gas-phase dissociative electron attachment e⁻ + Ni(dmae)2 → Ni(dmae)⁻ + dmae, dmae: 2-dimethylaminoethoxo
functional: PBE0-D3(BJ)//ωB97X-D3(BJ)
remark: not checked against measurements; a ground state's spin is unsure
0 K thermochemical limit for the reaction: 3.82 eV

hexagonal Ta$_{2}$AlC [#194], vacancy-mediated migration of Y, starting from an Y_Al–V_Al pair, whose minimum-energy arrangement puts Y on the Ta sublattice
functional: RPBE on r²SCAN geometries
remark: the same calculation in r2SCAN missed its lab check; an upper bound; diffusion in real samples may be far faster
activation energy of diffusion with equilibrium vacancies, referenced to bulk Al: 3.46 eV

a-InGaZnO$_{4}$ at a low density of 5.24 g/cm³, O atom (bonded to 1 In, 1 Ga and 1 Zn; 2.90 Å from the defect) at an O vacancy holding two H (charge 0; as two H on metals; the missing O was bonded to 1 In, 1 Ga and 1 Zn; nearest metals Ga at 1.7 Å, Zn at 2.0 Å, In at 2.6 Å, Zn at 3.0 Å and In at 3.6 Å)
functional: HSE06 on r²SCAN geometries
remark: such values missed their lab check; a learned potential made the glass; includes a lasting rearrangement of the glass
oxygen-17 quadrupolar coupling C_Q: 5.59 MHz

HZO (HfZrO$_{4}$) [#7], Mg–vacancy complex (Mg$_\text{Hf}$–V$_\text{O}$), polar orthorhombic phase, Hf and Zr in alternate (001) planes, charge +1, spin 1/2, on the O site with 2 Hf and 1 Zr at a mean 2.11 Å, about C1 symmetry, nucleus: Mg with 6 O at 2.06 to 2.31 Å, part of the defect, 2.21 Å from the atom with the most spin
functional: HSE
remark: this charge is never the stable one; the isotropic part lacks core polarization
smallest-magnitude principal value of the ²⁵Mg hyperfine tensor: 1.14 MHz
²⁵Mg principal hyperfine coupling constant of intermediate magnitude: 1.96 MHz
²⁵Mg principal hyperfine coupling constant of largest magnitude: 2.01 MHz

clean Cu(111), surface Cu atom (bonded to 9 Cu, and to As of the adsorbate; 0.1 Å above the adsorbate-free surface's top heavy atom) beside intact adsorbed AsH2(tBu), coverage 1.14 × 10¹⁴ cm⁻²
functional: r²SCAN+rVV10
shortest Cu–Cu bond: 2.54 Å
largest bonded Cu–Cu distance: 2.56 Å
r(Cu_surf–As_ads): 2.35 Å

an extra Ir atom in borophosphosilicate glass with three B and two P to 14 Si, Fermi level at mid-gap
functional: r²SCAN+rVV10 on r²SCAN geometries
remark: not checked against measurements; the glass is a bond-switching model
preferred charge state: 0.00 e

interstitial-type O defect near the boundary of non-crystalline Al$_{2}$O$_{3}$ on non-crystalline In$_{3}$GaZn$_{2}$O$_{8}$, 2.7 Å into the amorphous In3GaZn2O8 from interface 1, bonded to 1 In + 1 O + 1 Zn at charge +1, bonded to 2 Ga + 1 In at charge -2
functional: HSE
remark: one site in one model; one charge is only metastable; the glass itself may hold the carrier; the defect moves or rebonds away from this site; not converged with the cell's size; this method missed its lab check
ε(0/-1) − E$_{VBM}$, a-In$_{3}$GaZn$_{2}$O$_{8}$: 2.34 eV
conduction band minimum of amorphous In$_{3}$GaZn$_{2}$O$_{8}$ minus the (0/-1) charge transition level: -0.07 eV
ε(0/-1) − E$_{VBM}$, a-Al$_{2}$O$_{3}$: 2.17 eV
conduction band minimum of amorphous Al$_{2}$O$_{3}$ minus the (0/-1) charge transition level: 3.27 eV

Si$_{32}$P$_{4}$O$_{74}$ supercell representing PSG with Si/P = 8, reaction P-O + CH3OH → P-OCH3 + H-O of one molecule with one P-O bond, at a representative 1.56 Å P–O bond, attacked P coordinated by 4 O, leaving O by 1 P and 1 Si, P–O–Si angle 124°
functional: PBE0-D3(BJ) on r²SCAN+rVV10 geometries
remark: the glass is a bond-switching model; the highest of 2 saddles; the H passes by way of another atom; a higher saddle may lie on the way
calculated HOMO–LUMO gap of the transition-state cell at Γ: 7.28 eV

dissociation of adsorbed cyclo[CH(CH$_{3}$)CH$_{2}$CH$_{2}$CH$_{2}$CH$_{2}$] into cyclo[C(CH$_{3}$)CH$_{2}$CH$_{2}$CH$_{2}$CH$_{2}$]* and H* on Ir(100)
functional: rev-vdW-DF2
r(C···H) of the scissile bond in the transition structure: 1.49 Å
ν‡ (magnitude of the imaginary frequency, fixed slab): 851 cm^-1
Bader charge on the adsorbate in the transition state (net): 0.12 e
ΔZPE‡ (forward): -0.12 eV

amorphous CaMgSi2O6, reaction Ca-O + H2 → Ca-H + H-O of one molecule with one Ca-O bond, at one 2.31 Å bond picked for a low transition state, with the attacked Ca bonded to 6 O, and the leaving O to 1 Si and 2 Ca at angles of 108° and 132° to the bond
functional: rev-vdW-DF2 on r²SCAN+rVV10 geometries
remark: the same calculation in r2SCAN+rVV10 missed its lab check on reaction energies; a learned potential made the glass; other bonds change too; the search is unsure in glasses with a metal; the attacked bond doesn't fully break
reaction energy ΔE referenced to the isolated molecule and the bare glass, negative if favorable: 0.93 eV

amorphous SiO2 with 4.1 Si-CH3 per nm², N atom (bonded to O and Si of the surface) of adsorbed atomic N, coverage 0.69 per nm²
functional: PBEsol ΔSCF on r²SCAN+rVV10 geometries
remark: not checked against measurements; one small patch, and a learned potential made the glass; at best metastable, as a reacted form is lower; a bond of the surface opens; less sure, as electrons probably drifted into a level that the hole pulls down; about the mean of a spin-split line
N 1s binding energy shift relative to N bonded to 3 H in gas-phase NH$_{3}$: -1.18 eV

Si(100)-(2×1), with one OH and one H on each dimer, and every OH on the same side of the row, N atom (in C12H31MoN4; bonded to C and Mo; one of 2 alike) of reacted Mo(NtBu)2(NMe2)2 (turned into C12H31MoN4 (with H from the slab, on O)), coverage 0.42 per nm²
functional: r²SCAN ΔSCF on r²SCAN+rVV10 geometries
remark: its lab check passed, but had no case like this; the surface is metastable, as it has a lower form; other products may be lower; less sure, as electrons probably drifted into a level that the hole pulls down
binding energy E$_{b}$ of the nitrogen 1s level with respect to the vacuum level of the surface without adsorbates (calibrated to one measured line): 401.65 eV

a single Ta adatom at a B step (with a triangular microfacet) of Pt(111)
functional: r²SCAN+rVV10
remark: this method missed its lab check on metal adatoms; the adatom is metastable, as it's lower once it enters or rearranges the surface; the slab's magnetism may be an artefact
adsorption energy at the step foot, relative to the free atom (negative = bound): -9.557 eV

bixbyite In2O3 [Ia-3], Hf on In's site next to Zn on In's site, charge +1, spin 1/2, on the In site with 6 O at a mean 2.19 Å and the In site with 6 O at a mean 2.19 Å, about C1 symmetry, nucleus: In with 6 O at 2.16 to 2.24 Å, 2.24 Å from the atom with the most spin
functional: PBEsol on HSE06 geometries
remark: a lower, rearranged state exists
¹¹⁵In nuclear quadrupole coupling constant: 146 MHz
atomic spin population (Voronoi partitioning): -0.002 electrons

amorphous ternary oxide containing gallium and zinc in a mole ratio of 2 to 1, H atom (of a hydroxyl; nearest O at 0.994 and 1.66 Å; its O has Ga at 1.86 Å (which has 5 O), Ga at 1.93 Å (5 O)) at interstitial H (charge -1; as a hydroxyl; nearest metals Ga at 2.4 Å, Ga at 2.4 Å, Ga at 2.7 Å, Zn at 2.8 Å and Ga at 3.1 Å)
functional: HSE06 on r²SCAN geometries
remark: such values missed their lab check, which had only other elements; a learned potential made the glass; metals trap two of the electrons; includes a lasting rearrangement of the glass
²H quadrupole coupling constant C_Q: 0.203 MHz
EFG tensor asymmetry: 0.10

diamond(111), with one H on each top C atom, after adsorbing 9.1 O per nm², removal of one surface atom as CO(g), 0.88 nm² cell
functional: rev-vdW-DF2//r²SCAN+rVV10
remark: not checked against measurements; an upper bound
removal energy of the most easily removed site found, with surface species providing any ligands: 5.28 eV

short-circuited Rh(111)/Hf$_{0.5}$Zr$_{0.5}$O$_{2}$(111)/Rh(111) capacitor with the film in the ferroelectric Pca2_1 phase, 6 cation planes thick, ordered alloy, fcc Rh strained to fit the film, abrupt single-domain model, polarization counted from cubic fluorite, with 1/2 O removed and 1/2 N added for each outermost cation at its top interface, polarized toward the top interface
functional: RPBE on r²SCAN+rVV10 geometries
remark: the same calculation in HSE06 missed its lab check
E$_{C}$ − E$_{F}$ at the interface that the polarisation points away from: 1.79 eV
conduction-band offset from the electrode Fermi level (P toward the interface): 1.55 eV
φ$_{Bp}$ at the interface where P points from the electrode into the film: 2.34 eV
φ$_{Bp}$ at the interface where P points from the film into the electrode: 2.59 eV

SiH$_{3}$CH$_{3}$* on Si-terminated tetragonal MoSi$_{2}$(112) precovered with 16.9 Si*/nm², surface cell area 1.24 nm²
functional: rev-vdW-DF2
remark: the surface itself rearranges; the layer rearranges into a lower form than its reference; the layer has a lower arrangement that the search missed
Bader net charge Q$_{ads}$: -0.04 e
Δφ on adsorption: -0.06 eV
highest unscaled harmonic adsorbate frequency ω$_{max}$: 3023 cm^-1

amorphous Ga$_{2}$O$_{3}$, Ga atom (bonded to 5 O; 3.34 Å from the defect) at an O vacancy holding two H (charge +2; as one H on metal and a hydroxyl; the missing O was bonded to 3 Ga; nearest metals Ga at 1.9 Å, Ga at 2.3 Å, Ga at 2.5 Å, Ga at 2.7 Å and Ga at 2.9 Å)
functional: LAK on r²SCAN geometries
remark: such values missed their lab check; a learned potential made the glass
⁷¹Ga quadrupolar coupling constant C_Q: 9.7 MHz

HF$_{2}$⁻ attack on Si(OH)F$_{2}$-OH in aqueous solution with Si–O bond cleavage, 3 additional explicit water molecules, 1 M etchant, associative mechanism
functional: ωB97M-V/C-PCM//B3LYP-D4
remark: this method missed its lab check
Gibbs free energy change from the isolated reactants to transition state 3 (silicon–oxygen bond scission) at 25 °C: 20.4 kJ/mol
G$_{rel}$ of the product complex (25 °C, reference: infinitely separated reactants): -24.2 kJ/mol

layered hexagonal (held flat) GaN with Zn on 16.7% of the cation sites and Hf on 16.7% of the cation sites, clamped to the wurtzite phase's (0001) plane at 0% biaxial strain, one quasi-random Ga32Zn8Hf8N48 cell
functional: r²SCAN+rVV10
mean net Bader charge of Ga: 1.68 e
mean net Bader charge of Zn: 1.11 e
mean net Bader charge of Hf: 2.35 e
mean net Bader charge of N: -1.70 e

atomic N adsorbed on AlN(0001), with OH on three in four of the top Al atoms and H2O on the rest, coverage 1.00 per nm²
functional: r²SCAN+rVV10
remark: not checked against measurements; the slab has an unscreened polarization field; the surface is metastable, as it has a lower form; at best metastable, as a reacted form is lower in r2SCAN+rVV10
adsorption energy (negative if bound): -0.08 eV
E$_{ads}$ (vs. ½ N$_{2}$): 4.71 eV

Sb interstitial in a-Ta$_{4}$N$_{5}$, starting positions at the largest voids, after relaxation, mean over sites
functional: RPBE on r²SCAN geometries
remark: the same calculation in r2SCAN missed its lab check; a learned potential made the glass; single hops understate the barrier to diffusion
min E$_{m}$ (single hop): 2.54 eV

Hf$_{0.5}$Zr$_{0.5}$O$_{2}$ in the centrosymmetric orthorhombic Pbcn structure with lanthanum substituting for 3.12% of the cations and hydrogen for 1.56% of the anions, fully relaxed, single Zr$_{16}$Hf$_{15}$LaO$_{63}$H SQS
functional: r²SCAN+rVV10
effective number of nearest neighbors of O: 2.9
average bond distance of O to its bonded neighbors: 2.090 Å
effective number of nearest neighbors of H: 2.8
average bond distance of H to its bonded neighbors: 2.106 Å